Computed values

Compound & Space group & Method & Energy spacing of the two uppermost valence bands [eV] \\
\hline
H$_4$Rb$_2$Zn & No. 62 & r2SCAN & 0.00 \\
As$_2$CaGa$_2$ & No. 166 & r2SCAN & 1.34 \\
Cs$_2$Pb$_2$SeTe$_2$ & No. 12 & r2SCAN+rVV10 & 0.94 \\
SrErInBr6 & P-31c & r2SCAN+rVV10 & 0.45 \\
CuAu-ordered GaAs$_{0.5}$P$_{0.5}$ & - & r2SCAN & 0.00 \\
Mg$_2$Ni$_3$Sb$_3$V & No. 9 & r2SCAN & 0.22 \\
C$_3$CdKN$_3$O$_3$ & No. 62 & r2SCAN & 0.00 \\
C32H30N10O4S2 & P-1 & r2SCAN+rVV10 & 0.00 \\